Simulation summary

r2SCAN+D3(BJ) run on rhombohedral In2S3 (diindium trisulfide) (No. 167), Bi-on-S substitution, 1 in 18 (remark: doubtful: the moment doesn't fit the electron count, so bands are partly filled on this k-mesh) finished: calculated E_gap (HOMO-LUMO) = 0.000 eV
DFT-LDA run on rhombohedral titanium tin sulfide (TiSn3S8) (No. 166), neutral vacant S site (next to 2 Sn and 1 Ti), 24-atom cell finished: calculated E_gap (HOMO-LUMO) = 0.000 eV